- intermetallic YCuZn (space group Imm2): DFT (r2SCAN) resistivity at 300 K 43.5 μΩ cm